First-principles data

Calculations on the reaction Al* + F* + SiBr4(g) → AlBr* + SiFBr3(g) at a top Al atom (originally bonded to 5 F) on α-AlF3(11-20) (1.39 nm² cell) with rev-vdW-DF2//r²SCAN+rVV10 (remark: not checked against measurements) yield a reaction energy of the ligand's uptake of -0.19 eV. With RPBE//r²SCAN+rVV10, we obtain for the reaction Si(SCH3)2* + CH3SH(g) → Si(SCH3)3* + H* (on O) at a top Si atom (originally bonded to 4 O) on amorphous SiO2 with 1.4 free OH per nm² (1.45 nm² cell) (remark: not checked against measurements; a state is an ion pair, not a neutral adsorbed molecule; a state may be metastable; another Si also takes a fifth neighbour, which the equation doesn't show; one patch of a glass that a learned potential made; the site is in a strained three-membered ring; the surface is metastable, as it has a lower form) a reaction energy of the ligand's uptake of -0.32 eV. Calculations on the reaction Sc* + CH3CN(g) → Sc(CH3CN)* at a top Sc atom (originally bonded to 5 F) on ScF3(100) at its fivefold site (1.62 nm² cell) with ωB97M-V//r²SCAN+rVV10 (remark: not checked against measurements; includes a rearrangement of the surface) yield a reaction energy of the ligand's uptake of -1.57 eV. With rev-vdW-DF2//r²SCAN+rVV10, we obtain for the reaction GaBr2* + F* + HBr(g) → GaBr3* + HF(g) at a top Ga atom (originally bonded to 6 F) on GaF3(01-12) at its sixfold site (2.01 nm² cell) (remark: not checked against measurements; a state may be metastable) a reaction energy of the ligand's uptake of 0.53 eV. With r²SCAN+rVV10, we obtain for the reaction ZrBr3* + F* + SiBr4(g) → ZrBr4* + SiFBr3(g) at a top Zr atom (originally bonded to 6 F) on (-111) face of β-ZrF4 (periodic surface cell, 1.80 nm² in area) (remark: not checked against measurements; a state may be metastable) a reaction energy of the ligand's uptake of 0.31 eV. With HSE06-D3(BJ)//r²SCAN+rVV10, we obtain for the reaction AlCl3* + N2H4(g) → AlCl3(N2H4)* at a top Al atom (originally bonded to 3 O) on pristine α-Al2O3(0001) (periodic surface cell, 1.37 nm² in area) (remark: not checked against measurements; a state may be metastable) a reaction energy of the ligand's uptake of 1.07 eV. Calculations on the reaction Al* + F* + Si(CH3)3(OCH3)(g) → Al(OCH3)* + SiF(CH3)3(g) at a top Al atom (originally bonded to 3 N and 3 F) on AlN(0001) with 75 % F coverage relative to top-layer Al (periodic surface cell, 1.33 nm² in area) with HSE06-D3(BJ)//r²SCAN+rVV10 (remark: not checked against measurements; the polar slab has an unscreened field) yield a reaction energy of the ligand's uptake of -0.90 eV. Calculations on the reaction ZrH* + F* + SiH4(g) → ZrH2* + SiH3F(g) at a top Zr atom (originally bonded to 6 F) on (-111) face of β-ZrF4 (periodic surface cell, 1.80 nm² in area) with rev-vdW-DF2//r²SCAN+rVV10 (remark: not checked against measurements) yield a reaction energy of the ligand's uptake of 0.87 eV. Calculations on the reaction Hf(tfac)2* + F* + Htfac(g) → Hf(tfac)3* + HF(g) (tfac = trifluoroacetylacetonate) at a top Hf atom (originally bonded to 6 F; already out on the surface, 6.3 Å from its lattice site) on fluorinated m-HfO2(-111) with 18.3 F/nm² (for a reconstructed variant of the surface, lateral cell area 1.31 nm²) with RPBE//r²SCAN+rVV10 (remark: not checked against measurements; a state may be metastable; crowded by its periodic images; the surface has many rebuilt forms, and lower ones may exist; the surface is metastable, as it has a lower form) yield a reaction energy of the ligand's uptake of 1.75 eV. With HSE06-D3(BJ)//r²SCAN+rVV10, we obtain for the reaction Hf(HCOO)* + F* + HCOOH(g) → Hf(HCOO)2* + HF(g) at a top Hf atom (originally bonded to 6 F) on amorphous-phase HfOF2 (periodic surface cell, 1.39 nm² in area) (remark: not checked against measurements; a state may be metastable; one site of one small amorphous model) a reaction energy of the ligand's uptake of -0.44 eV. With r²SCAN+rVV10, we obtain for the reaction Y* + CH3COOH(g) → Y(CH3COO)* + H* (on O) at a top Y atom (originally bonded to 5 O) on adsorbate-free Y2O3(111) (bixbyite) (periodic surface cell, 1.94 nm² in area) (remark: not checked against measurements; a state may be metastable) a reaction energy of the ligand's uptake of -2.82 eV. With r²SCAN+rVV10, we obtain for the reaction Ga(SCH3)* + Cl* + CH3SH(g) → Ga(SCH3)2* + HCl(g) at a top Ga atom (originally bonded to 3 N and 2 Cl) on GaN(0001) with 75 % Cl coverage relative to top-layer Ga (periodic surface cell, 1.05 nm² in area) (remark: not checked against measurements; a state may be metastable; the polar slab has an unscreened field) a reaction energy of the ligand's uptake of 0.14 eV.